First-principles data

BF2 in Fm-3m; LDA (remark: doubtful: it includes the strain energy of another functional's geometry); energy relative to the P21/c structure 1981 meV/atom
AuS in C2/m; MACE-MPA-0 (machine-learned potential) (remark: doubtful: it includes the strain energy of another functional's geometry); energy relative to the P21/c structure -71.80 meV/atom
PtZnLa2O6 in R-3; vdW-DF-cx (remark: doubtful: it includes the strain energy of another functional's geometry); energy relative to the P21/c structure 9.16 meV/atom
SiSe2 in Pa-3; SevenNet-0 (machine-learned potential) (remark: doubtful: it includes the strain energy of another functional's geometry); energy relative to the P21/c structure 492.6 meV/atom